Calculated properties

We ran r²SCAN-L on Na2KCs3As2 in C2/m (remark: doubtful: it includes the strain energy of another functional's geometry) and found that its energy of mixing ΔE_mix (reference states: Cs3Na3As2 and Cs3K3As2, both in space group R-3m) is -10.32 meV per atom.